formula; system; theory; remark; result
amorphous In-Zn oxide (In:Zn = 1:1); "In atom (neighbours O at 2.06, 2.08 and 2.23 Å; nearest metal In at 3.13 Å; 1.88 Å from the defect) with the most spin in its sphere at an O vacancy (charge +1; the missing O was bonded to 3 In; nearest metals In at 1.9 Å, In at 2.1 Å, In at 2.7 Å, Zn at 3.0 Å and Zn at 3.3 Å)"; r2SCAN; "a learned potential made the glass; this form is never the stable one in HSE06"; "net s spin on the atom (in its PAW sphere) 0.065 electrons; net p spin on the atom (in its PAW sphere) 0.069 electrons; net d spin on the atom (in its PAW sphere) 0.005 electrons"
a-InGaZnO₄ cooled at a rate of 270 × 10¹² K/s; "O atom (neighbours Zn at 1.98 Å (which has 4 O), In at 2.04 Å (5 O), Zn at 2.10 Å (4 O), Zn at 2.11 Å (4 O); 2.33 Å from the defect) at interstitial H (charge 0; as H on metal; nearest metals Zn at 1.7 Å, Ga at 2.4 Å, Zn at 2.5 Å, Ga at 2.8 Å and In at 3.0 Å)"; r2SCAN; "a learned potential made the glass; the structure isn't a minimum in HSE06; this form is never the stable one in HSE06"; "net s spin on the atom (in its PAW sphere) 0.006 electrons; net p spin on the atom (in its PAW sphere) 0.119 electrons"
Ga-Zn-O in the amorphous phase (Ga:Zn at. ratio 1:5); "Ga atom (neighbours O at 1.84, 1.90, 1.93, 1.93 and 2.18 Å; nearest metal Ga at 2.86 Å; 3.8 Å from the defect) at an O vacancy (charge +1; the missing O was bonded to 1 Ga and 3 Zn; nearest metals Ga at 1.7 Å, Zn at 1.9 Å, Zn at 2.5 Å, Zn at 2.7 Å and Ga at 3.2 Å)"; LAK on r2SCAN geometries; "a learned potential made the glass; this form is never the stable one in HSE06"; "net s spin on the atom (in its PAW sphere) 0.001 electrons; net p spin on the atom (in its PAW sphere) 0.002 electrons; net d spin on the atom (in its PAW sphere) 0.001 electrons"
In-Ga-Zn oxide (amorphous, 1:3:6 metal atomic ratio); "Ga atom (neighbours O at 1.82, 1.83, 1.90 and 1.91 Å; nearest metal Zn at 2.70 Å; 5.14 Å from the defect) at an O vacancy (charge +1; the missing O was bonded to 1 In and 2 Zn; nearest metals In at 2.0 Å, Zn at 2.5 Å, Zn at 2.9 Å, Zn at 2.9 Å and Zn at 3.0 Å)"; LAK on r2SCAN geometries; "a learned potential made the glass; it may ionize in a larger cell; this form is never the stable one in HSE06"; "net s spin on the atom (in its PAW sphere) 0.003 electrons; net p spin on the atom (in its PAW sphere) 0.003 electrons; net d spin on the atom (in its PAW sphere) 0.001 electrons"
In-Ga-Zn oxide (amorphous, 1:2:1 metal atomic ratio); "Ga atom (neighbours O at 1.90, 1.94, 1.96, 1.99 and 2.09 Å; nearest metal In at 2.87 Å; 3.3 Å from the defect) at interstitial H (charge 0; as H on metal; nearest metals Zn at 1.7 Å, Ga at 2.5 Å, Ga at 2.8 Å, Ga at 2.9 Å and In at 2.9 Å)"; LAK on r2SCAN geometries; "a learned potential made the glass; this form is never the stable one in HSE06"; "net s spin on the atom (in its PAW sphere) -0.001 electrons; net p spin on the atom (in its PAW sphere) -0.001 electrons; net d spin on the atom (in its PAW sphere) 0.001 electrons"
In-Ga-Zn oxide (amorphous, 3:2:1 metal atomic ratio); "O atom (neighbours Ga at 1.84 Å (which has 3 O), Ga at 1.92 Å (4 O), In at 2.12 Å (6 O); 2.73 Å from the defect) at an O vacancy (charge +1; the missing O was bonded to 3 In and 1 Ga; nearest metals Ga at 1.8 Å, In at 2.3 Å, In at 2.6 Å, In at 2.7 Å and In at 3.7 Å)"; r2SCAN; "a learned potential made the glass; this form is never the stable one in HSE06"; "net s spin on the atom (in its PAW sphere) 0.008 electrons; net p spin on the atom (in its PAW sphere) 0.046 electrons"
In-Ga-Zn oxide (amorphous, 2:1:1 metal atomic ratio); "In atom (neighbours O at 2.11, 2.14, 2.17, 2.23, 2.24 and 2.33 Å; nearest metal Ga at 3.21 Å; 4.48 Å from the defect) at an O vacancy (charge +1; the missing O was bonded to 3 In and 1 Ga; nearest metals In at 1.9 Å, Ga at 2.2 Å, In at 2.7 Å, In at 3.4 Å and In at 3.6 Å)"; LAK on r2SCAN geometries; "a learned potential made the glass; this form is never the stable one in HSE06"; "net s spin on the atom (in its PAW sphere) 0.001 electrons; net p spin on the atom (in its PAW sphere) 0.001 electrons; net d spin on the atom (in its PAW sphere) 0.001 electrons"
amorphous In-Ga-Zn oxide (In:Ga:Zn = 3:1:1); "O atom (neighbours Ga at 1.86 Å (which has 4 O), Ga at 1.91 Å (3 O), In at 2.07 Å (5 O); 2.64 Å from the defect) at an O vacancy holding one H (charge 0; as H on metal; the missing O was bonded to 3 In and 1 Ga; nearest metals Ga at 1.6 Å, In at 2.3 Å, In at 2.5 Å, In at 3.6 Å and Ga at 3.8 Å)"; LAK on r2SCAN geometries; "a learned potential made the glass; it may ionize in a larger cell; this form is never the stable one in HSE06"; "net s spin on the atom (in its PAW sphere) 0.014 electrons; net p spin on the atom (in its PAW sphere) 0.056 electrons"
In-Ga-Zn oxide (amorphous, 3:1:2 metal atomic ratio); "O atom (neighbours Zn at 1.97 Å (which has 4 O), Zn at 2.02 Å (5 O), In at 2.13 Å (3 O), Ga at 2.13 Å (5 O); 3.03 Å from the defect) at an O vacancy (charge +1; the missing O was bonded to 1 In, 2 Ga and 1 Zn; nearest metals In at 1.8 Å, Ga at 2.1 Å, Zn at 2.1 Å, Ga at 2.2 Å and In at 3.8 Å)"; HSE06 on r2SCAN geometries; "a learned potential made the glass; it may ionize in a larger cell; this form is never the stable one in HSE06"; "net s spin on the atom (in its PAW sphere) 0.006 electrons; net p spin on the atom (in its PAW sphere) 0.054 electrons"
In-Ga-O in the amorphous phase (In:Ga at. ratio 1:2); "Ga atom (neighbours O at 1.79, 1.83 and 1.88 Å; nearest metal Ga at 2.85 Å; 1.74 Å from the defect) at an O vacancy (charge +1; the missing O was bonded to 2 Ga; nearest metals Ga at 1.7 Å, Ga at 1.9 Å, Ga at 2.6 Å, In at 3.3 Å and In at 3.6 Å)"; r2SCAN; "a learned potential made the glass; this form is never the stable one in HSE06"; "net s spin on the atom (in its PAW sphere) 0.036 electrons; net p spin on the atom (in its PAW sphere) 0.073 electrons; net d spin on the atom (in its PAW sphere) 0.016 electrons"
Ga-Zn-O in the amorphous phase (Ga:Zn at. ratio 1:2); "Zn atom (neighbours O at 1.92, 1.97, 1.99 and 2.14 Å; nearest metal Ga at 3.00 Å; 4.4 Å from the defect) at an O vacancy (charge +1; the missing O was bonded to 4 Zn; nearest metals Zn at 1.7 Å, Zn at 1.7 Å, Zn at 2.2 Å, Zn at 3.2 Å and Zn at 3.3 Å)"; HSE06 on r2SCAN geometries; "a learned potential made the glass; the structure isn't a minimum in HSE06; this form is never the stable one in HSE06"; "net s spin on the atom (in its PAW sphere) 0.002 electrons; net p spin on the atom (in its PAW sphere) 0.003 electrons; net d spin on the atom (in its PAW sphere) 0.002 electrons"
In-Zn-O in the amorphous phase (In:Zn at. ratio 1:2); "Zn atom (neighbours O at 1.91, 1.92 and 2.10 Å; nearest metal Zn at 2.78 Å; 1.91 Å from the defect) at an O vacancy (charge +1; the missing O was bonded to 1 In and 2 Zn; nearest metals Zn at 1.9 Å, Zn at 1.9 Å, In at 2.1 Å, Zn at 3.3 Å and Zn at 3.4 Å)"; HSE06 on r2SCAN geometries; "a learned potential made the glass; this form is never the stable one in HSE06"; "net s spin on the atom (in its PAW sphere) 0.031 electrons; net p spin on the atom (in its PAW sphere) 0.034 electrons; net d spin on the atom (in its PAW sphere) 0.003 electrons"
In-Zn-O in the amorphous phase (In:Zn at. ratio 1:5); "O atom (neighbours Zn at 1.97 Å (which has 4 O), Zn at 2.04 Å (4 O), In at 2.11 Å (5 O), Zn at 2.18 Å (4 O); H at 2.18 Å; 2.18 Å from the defect) at interstitial H (charge 0; as H on metal; nearest metals Zn at 1.6 Å, Zn at 1.8 Å, In at 2.7 Å, Zn at 2.9 Å and Zn at 2.9 Å)"; HSE06 on r2SCAN geometries; "a learned potential made the glass; the structure isn't a minimum in HSE06; this form is never the stable one in HSE06"; "net s spin on the atom (in its PAW sphere) 0.007 electrons; net p spin on the atom (in its PAW sphere) 0.133 electrons"
Ga-Zn-O in the amorphous phase (Ga:Zn at. ratio 2:1); "O atom (neighbours Ga at 1.82 Å (which has 4 O), Ga at 1.89 Å (3 O), Zn at 1.99 Å (4 O); 2.87 Å from the defect) at an O vacancy holding one H (charge 0; as H on metal; the missing O was bonded to 2 Ga and 1 Zn; nearest metals Ga at 1.8 Å, Ga at 2.1 Å, Zn at 2.4 Å, Ga at 3.6 Å and Ga at 3.6 Å)"; LAK on r2SCAN geometries; "a learned potential made the glass; it may ionize in a larger cell; this form is never the stable one in HSE06"; "net s spin on the atom (in its PAW sphere) 0.013 electrons; net p spin on the atom (in its PAW sphere) 0.040 electrons"
amorphous Ga-Zn oxide (Ga:Zn = 5:1); "Ga atom (neighbours O at 1.82, 1.83 and 1.89 Å; nearest metal Ga at 2.66 Å; 4.67 Å from the defect) with the most spin in its sphere at an O vacancy holding one H (charge 0; as H on metal; the missing O was bonded to 2 Ga and 2 Zn; nearest metals Zn at 1.8 Å, Ga at 1.9 Å, Zn at 2.2 Å, Ga at 2.3 Å and Ga at 3.2 Å)"; r2SCAN; "a learned potential made the glass; this form is never the stable one in HSE06"; "net s spin on the atom (in its PAW sphere) 0.082 electrons; net p spin on the atom (in its PAW sphere) 0.103 electrons; net d spin on the atom (in its PAW sphere) 0.017 electrons"
In-Ga-Zn oxide (amorphous, 1:1:4 metal atomic ratio); "Zn atom (neighbours O at 1.94, 1.96, 1.96 and 2.03 Å; nearest metal Zn at 2.64 Å; 3.41 Å from the defect) at an O vacancy (charge +1; the missing O was bonded to 1 Ga and 2 Zn; nearest metals Ga at 1.7 Å, Zn at 1.9 Å, Zn at 2.8 Å, Ga at 3.3 Å and Zn at 3.4 Å)"; r2SCAN; "a learned potential made the glass; this form is never the stable one in HSE06"; "net s spin on the atom (in its PAW sphere) -0.002 electrons; net p spin on the atom (in its PAW sphere) -0.002 electrons; net d spin on the atom (in its PAW sphere) 0.001 electrons"